DFT results

Within r2SCAN meta-GGA, (10$\bar{1}$0) surface of hexagonal close-packed ruthenium with one adsorbed tantalum atom per surface cell (cut with its top layer 0.78 Å above the next, 92 Å² surface cell) is found to have an average Ru-Ta bonding distance, added atoms to substrate atoms of 2.49 Å. Si in Fd-3m (in tension along [211], other stresses relaxed) was studied in r2SCAN meta-GGA, where its length of the most stretched Si–Si bond at 12.5% tensile strain equals 2.552 Å, its length of the most stretched Si–Si bond at 15% tensile strain equals 2.602 Å, its length of the most stretched Si–Si bond at 17.5% tensile strain equals 2.662 Å, its length of the most stretched Si–Si bond at 20% tensile strain equals 2.726 Å, its length of the most stretched Si–Si bond at 22.5% tensile strain equals 2.797 Å and its length of the most stretched Si–Si bond at 25% tensile strain equals 2.876 Å. hcp Mg (averaged over orientations, single crystal with fully diffuse surfaces) was studied in r2SCAN + a Boltzmann size-effect model, where its 295 K resistivity of a 5 nm-thick film equals 13.2 μΩ-cm, its 295 K resistivity of a 10 nm-thick film equals 8.99 μΩ-cm, its 295 K resistivity of a 20 nm-thick film equals 6.62 μΩ-cm and its 295 K resistivity of a 50 nm-thick film equals 5.06 μΩ-cm. wz-ZnO with Hf and compensating vacancies on 2.08% and 2.08% of the cation lattice sites, respectively (stress-free, one quasi-random Zn46HfO48 cell) was studied in HSE06 hybrid DFT (remark: not checked against measurements), where its lattice constant a equals 3.263 Å and its lattice constant c equals 5.212 Å. Within transition-state theory on r2SCAN+rVV10, the reaction Ge-O + H2 → Ge-H + H-O of one molecule with one Ge-O bond in amorphous-phase GeO$_{2}$ (at one 1.77 Å bond picked for a low transition state, with the attacked Ge bonded to 4 O, and the leaving O to 2 Ge at an angle of 116° to the bond) (remark: not checked against measurements; a learned potential made the glass; reducing the cations instead may be far more favourable; no tunnelling or back reaction) is found to have a decadic logarithm of the kinetic prefactor in s⁻¹ with the zero-point vibrational term at 25 °C of 10.2, a base-10 logarithm of the unimolecular rate constant in s⁻¹ for reaction of the pre-reactive complex at 400 °C of -0.7, a log10 of the rate in s⁻¹, normalized per bond, at the equilibrium gas loading for 1 bar and 400 °C of -3.5, a decadic logarithm of the kinetic prefactor in s⁻¹ with the zero-point vibrational term at 400 °C of 10.0, a base-10 logarithm of the unimolecular rate constant in s⁻¹ for reaction of the pre-reactive complex at 900 °C of 3.7 and a log10 of the rate in s⁻¹, normalized per bond, at the equilibrium gas loading for 1 bar and 900 °C of 0.9. The reaction Hf(CH3)* + F* + CH4(g) → Hf(CH3)2* + HF(g) at a top Hf atom (originally bonded to 6 F) on (100)-oriented HfF$_{4}$ surface (1.52 nm² cell) was studied in RPBE//r2SCAN+rVV10 (remark: not checked against measurements), where its reaction energy of the ligand's uptake equals 2.70 eV. Within RPBE on rescaled r2SCAN geometries, B bound to the Ti vacancy in TiN in Fm$\bar{3}$m (B next to 3 N, including the vacancy's formation, B taken from B2H6 with release of H2, removed Ti referred to the pure element) (remark: not checked against measurements) is found to have an energy of solution ΔE$_{sol}$ (ZPE not included) of 4.10 eV and an energy of dissolution (r2SCAN ZPVE included) of 3.82 eV. (0001)-oriented wurtzite ZnO between short-circuited nitrogen-terminated NbN(111) electrodes (8 cation planes thick, rock-salt NbN strained to fit the film, abrupt single-domain model, planes counted from the interface that the polarization points away from) was studied in r2SCAN+rVV10 (remark: not checked against measurements; an electrode reconstructed), where its out-of-plane polar cation–anion displacement in cation layer 7 equals 0.63 Å and its out-of-plane polar cation–anion displacement in cation layer 8 equals 0.65 Å.